1. NbTaP$_2$ [P-6m2]: GGA-PBEsol lowest ω$_{opt}$(Γ) (< 0 if imaginary) 189.1 1/cm